r2SCAN+rVV10 run on tristrontium aluminate in P21/c, No. 14 finished: energy of formation = -3.1 eV per atom [measured: Sr3Al2O6 (Pa-3): formation enthalpy = -844.79 kcal/mol (298 K)]
r²SCAN run on In7Ga8Al16WO48 in C2, No. 5 finished: energy of formation = -2.5 eV per atom
optB86b-vdW run on Ca2Cu in Pnma, No. 62 finished: energy of formation = -0.1 eV per atom
r²SCAN run on Y4Sb2O in I4/mmm, No. 139 finished: energy of formation = -1.6 eV per atom
r²SCAN run on AgC3O5N5 in P21/c, No. 14 finished: energy of formation = 0.2 eV per atom
r2SCAN+U run on LaFeTeO6 in P312 finished: energy of formation = -2.2 eV per atom
r²SCAN run on Cu12RhO4(PO4)3 in P1, No. 1 finished: energy of formation = -1.1 eV per atom
r2SCAN+rVV10 run on MgCr2S4 in Fd-3m finished: energy of formation = -1.3 eV per atom
r²SCAN run on τ-Hf2Ni21B6 finished: energy of formation = -0.4 eV per atom
HSE06+D3 run on AgZnGaSe3 in Cm, No. 8 finished: energy of formation = -0.6 eV per atom
r2SCAN+rVV10 run on Sc2Ta3Ge4 in P21/c, No. 14 finished: energy of formation = -0.7 eV per atom
r2SCAN+rVV10 run on molybdenum diarsenide in C2/m, No. 12, no spin finished: energy of formation = -0.3 eV per atom
HSE run on CaCu3Ni4V16O48 in C2, No. 5 finished: energy of formation = -2.2 eV per atom
r2SCAN+rVV10 run on C6N4S2Cl2 in P21/c, No. 14 finished: energy of formation = 0.2 eV per atom
HSE run on CaTl2P2 in P63/mmc, No. 194 finished: energy of formation = -0.4 eV per atom
r²SCAN run on Dy2CdTe4 in Fd-3m, No. 227 finished: energy of formation = -1.3 eV per atom
r²SCAN run on Ti4NbC4N in C2/m, No. 12 finished: energy of formation = -1.1 eV per atom
r²SCAN run on K2EuWO4(PO4) in Ibca, No. 73 finished: energy of formation = -2.7 eV per atom
GGA-PBEsol run on Pd13Al2 in P-1 finished: energy of formation = -0.4 eV per atom
r2SCAN+rVV10 run on Li5InSe4 in P21/m, No. 11 finished: energy of formation = -1.2 eV per atom
HSE run on aluminium arsenite in R-3, No. 148 finished: energy of formation = -2.2 eV per atom
r2SCANh run on Ni3AlO6 in P-3m1, No. 164 finished: energy of formation = -1.7 eV per atom
r²SCAN run on CaCu2Al in R-3m, No. 166 finished: energy of formation = -0.2 eV per atom
r²SCAN run on GdThBi2 in R-3m finished: energy of formation = -0.9 eV per atom